DFT results

[DFT (PBEsol)] orthorhombic Hg2O3Tl in Pmmn, orthorhombic: ΔHf = -0.39 eV atom⁻¹